Computed values

Co2Pd (No. 71), (100) facet, 5.2 Å slab; vdW-DF; DOS within ~0.2 eV of E_F 1.102 states/eV per atom; spin polarization near the Fermi level -67.77 %; largest local magnetic moment (spin contribution) 1.964 Bohr magnetons
LiMg2Pt (No. 225), (110) facet, 6.8 Å slab; GGA-PBEsol; DOS within ~0.2 eV of E_F 0.449 states/eV per atom
Pt3Se4Te2 (No. 156), atomically thin sheet, 2-layer slab; DFT-LDA; DOS within ~0.2 eV of E_F 0.307 states/eV per atom
ZrNbN2 (No. 187), (11-20) facet, 6.1 Å slab; r2SCAN+rVV10; DOS within ~0.2 eV of E_F 0.489 states/eV per atom
WGeSi (No. 107); DFT-LDA; DOS within ~0.2 eV of E_F 0.162 states/eV per atom; Fermi velocity averaged over the Fermi surface 4.911 10⁵ m/s
CoNiGeSi (No. 31), (010) facet, 10.5 Å slab; GGA-PBEsol; DOS within ~0.2 eV of E_F 0.757 states/eV per atom
TiNiSi (P4/nmm); GGA-PBE; DOS within ~0.2 eV of E_F 0.539 states/eV per atom
WMo2N3 (P-6m2); GGA-PBE; DOS within ~0.2 eV of E_F 0.535 states/eV per atom
TiVWN3 (No. 38), (010) facet, 8.5 Å slab; DFT-LDA; DOS within ~0.2 eV of E_F 0.543 states/eV per atom
TiMoS4 (Cm); PBE+D3(BJ); DOS within ~0.2 eV of E_F 0.574 states/eV per atom
alpha′-CoFe, (110) facet, 9.9 Å slab; GGA-PBEsol; DOS within ~0.2 eV of E_F 0.636 states/eV per atom; spin polarization near the Fermi level -52.08 %; largest local magnetic moment (spin contribution) 2.833 Bohr magnetons
ordered W0.5Mo0.5Si2 (No. 12), (100) facet, 8.1 Å slab; GGA-PBEsol; DOS within ~0.2 eV of E_F 0.537 states/eV per atom
Cr2CN (No. 164), (0001) facet, 8.1 Å slab; r²SCAN; DOS within ~0.2 eV of E_F 0.647 states/eV per atom; spin polarization near the Fermi level 57.57 %; largest local magnetic moment (spin contribution) 2.267 Bohr magnetons
ordered Hg0.5Mg0.5S, film, in (110) orientation,, film thickness ~11 Å, {100}-oriented with respect to the parent cubic axes, Be in place of the outermost Hg; GGA-PBEsol; DOS within ~0.2 eV of E_F 0.048 states/eV per atom
TiMoSi2 (No. 11), (010) facet, 6.0 Å slab; GGA-PBEsol; DOS within ~0.2 eV of E_F 0.791 states/eV per atom
Ti2CN (No. 166), (11-20) facet, 4.5 Å slab; WC; DOS within ~0.2 eV of E_F 0.413 states/eV per atom
Sn2CGe (Pmn21), (100) surface, 5.8 Å film; DFT-LDA; DOS within ~0.2 eV of E_F 0.643 states/eV per atom
MnP-type PtGe (Pnma), (010) surface, 5.5 Å film; GGA-PBEsol; DOS within ~0.2 eV of E_F 0.485 states/eV per atom
PdNiGe (No. 129), (100) facet, 9.0 Å slab; r²SCAN; DOS within ~0.2 eV of E_F 0.309 states/eV per atom
Ti4CN3 (P4/mmm), (110) surface, 6.3 Å film; r²SCAN; DOS within ~0.2 eV of E_F 0.330 states/eV per atom
CrCo, film, in (110) orientation,, film thickness ~9 Å, {100}-oriented with respect to the parent cubic axes, W in place of the outermost Cr; GGA-PBEsol; DOS within ~0.2 eV of E_F 1.174 states/eV per atom
ordered Si0.5Ge0.25Sn0.25 (No. 156); GGA-PBEsol (remark: doubtful); DOS within ~0.2 eV of E_F 0.055 states/eV per atom
Sc2Ni2Sn (No. 127); GGA-PBE; DOS within ~0.2 eV of E_F 0.708 states/eV per atom
LuGa3, film, in (111) orientation,, roughly 10 Å in thickness, outermost Ga sites occupied by Al; GGA-PBE (remark: doubtful); DOS within ~0.2 eV of E_F 0.428 states/eV per atom
aluminum arsenide, film, in (11-20) orientation,, thickness: approx. 9 Å; GGA-PBE; DOS within ~0.2 eV of E_F 0.250 states/eV per atom
CePd2Ga2 (No. 129); GGA-PBEsol (remark: doubtful); DOS within ~0.2 eV of E_F 1.950 states/eV per atom
Y2Sc2Si3 (No. 187), (11-20) facet, 11.8 Å slab; r²SCAN; DOS within ~0.2 eV of E_F 0.632 states/eV per atom
MoNbAs2 (No. 164), (10-10) facet, 14.4 Å slab; r2SCAN+SOC; DOS within ~0.2 eV of E_F 0.486 states/eV per atom
WC-type molybdenum phosphide, (11-20) facet, 8.0 Å slab; WC; DOS within ~0.2 eV of E_F 0.887 states/eV per atom
CoPtGeSi (No. 31), (100) facet, 3.5 Å slab; GGA-PBE; DOS within ~0.2 eV of E_F 0.624 states/eV per atom
FeCoNi (No. 107), (100) facet, 3.7 Å slab; DFT-LDA; DOS within ~0.2 eV of E_F 1.361 states/eV per atom; spin polarization near the Fermi level -76.22 %; largest local magnetic moment (spin contribution) 2.947 Bohr magnetons
copper, (110) facet, 8.9 Å slab; PBEsol+D3(BJ); DOS within ~0.2 eV of E_F 0.284 states/eV per atom